Computed values

ZrTaNb2N4 in R-3m
functional: rVV10
electronic density of states near the Fermi level (within about 0.2 eV): 0.399 states/eV per atom

Ga4NAs3 in Cmmm
functional: WC
electronic density of states near the Fermi level (within about 0.2 eV): 0.455 states/eV per atom

La2ScTiO6 in P4/mmm
functional: r2SCAN
electronic density of states near the Fermi level (within about 0.2 eV): 0.360 states/eV per atom
spin polarisation in the vicinity of the Fermi level: 62.91 %

ScPb2PS6 in Fm-3m, at 8 GPa
functional: PBE
electronic density of states near the Fermi level (within about 0.2 eV): 0.373 states/eV per atom

Pd in Fm-3m
functional: SCAN
electronic density of states near the Fermi level (within about 0.2 eV): 2.012 states/eV per atom
avg. Fermi velocity vF: 3.014 10⁵ m/s

Nb3Mo3CuAl in R3, +1.2% shear deformation between [11-20] and [0001]
functional: PBE
electronic density of states near the Fermi level (within about 0.2 eV): 1.016 states/eV per atom
strain energy: 0.701 meV per atom
shearing stress: 1.178 GPa

Ge2InSbTe5 in P3m1
functional: r2SCAN
electronic density of states near the Fermi level (within about 0.2 eV): 0.283 states/eV per atom

hcp Rh, uniaxial [0001] strain of +1%
functional: revPBE
electronic density of states near the Fermi level (within about 0.2 eV): 1.765 states/eV per atom